First-principles data

Task: estimate the harmonic transition-state theory on optB88-vdW//rev-vdW-DF2 result for the reaction Ru(acac)3* → Ru(CH3C(O)CHC(CH2)O)(acac)2* + H* on Ru(0001) precovered with 5.0 H per nm² (1.59 nm² cell, acac: acetylacetonate) (remark: the same calculation in rev-vdW-DF2 missed its lab check on clean surfaces' barriers; the search may have missed a lower arrangement of the layer; may be too fast, as any rise to the separated fragments isn't counted).
Answer: log10 of the forward rate constant in s⁻¹ (200 °C) 11.2, log10 of the forward rate constant in s⁻¹ (300 °C) 11.4 and log10 of the forward rate constant in s⁻¹ (400 °C) 11.5